Calculated properties

| Crystal | Case | Theory | Remark | E$_{mix}$ (reference: In$_{6}$Se$_{3}$Te$_{2}$S and Ga$_{6}$Se$_{3}$Te$_{2}$S sheets of the same type) [meV/atom] |
|---|---|---|---|---|
| InGa5Se3Te2S | sheet | WC | doubtful: it includes the strain energy of another functional's geometry | 11.01 |
| In$_{5}$GaSe$_{3}$Te$_{2}$S | two-dimensional crystal | revPBE | doubtful: it includes the strain energy of another functional's geometry | 1.546 |